| Compound | Space group | Case | Theory | Mean density of states in a window of roughly ±0.2 eV centred on E_F [states/eV per atom] |
|---|---|---|---|---|
| ScNbRu4 | F-43m | on the lattice of ScNbCo4 | GGA-PBEsol | 0.923 |